DFT results

crystal	symmetry	case	lab value	functional	remark	γ_surf [J m⁻²]
Heusler GaLiPd₂	-	(110) surface plane, 8.4 Å thick film	-	PET-MAD-S 1.6 (machine-learned potential)	-	1.15
O₇Sc₂SiTi	Cm	(010) surface plane, 8.7 Å thick film	-	GGA-PBEsol	-	1.26
CV₂	P3̄m1	(101̄0) surface plane, 9.9 Å thick film	-	GGA-PBE	doubtful: it includes the strain energy of another functional's geometry	3.41
orthorhombic N₂SiZn	Pna2₁	(100) surface plane, 7.9 Å thick film	-	GGA-PBEsol	-	2.05
YSc2In2N5	Imm2	(010) surface, 6.9 Å film	-	GGA-PBE	doubtful: it includes the strain energy of another functional's geometry	0.92
Al₂CS	R3m	(112̄0) surface plane, 13.8 Å thick film	-	GGA-PBE	-	1.14
cubic F₂Sr	Fm3̄m	(111) surface plane, 10.0 Å thick film	surface energy = 0.43 J/m² (single crystal, (111) face, cleavage)	GGA-PBE	doubtful: it includes the strain energy of another functional's geometry	0.30
B2 CoAl	Pm-3m	(110) surface, 8.0 Å film	-	GGA-PBE	doubtful: it includes the strain energy of another functional's geometry	2.15